DFT results

We ran LMBJ on the point defect Hf$_{W}$ in scheelite strontium tungstate (I4$_{1}$/a, tetragonal) (25% Hf-doped) (remark: doubtful: the cells may differ in a second way, such as a distortion that only some of them made, so their differences needn't come from the stated change) and found that its highest spin moment of any atom is 0.772 μB.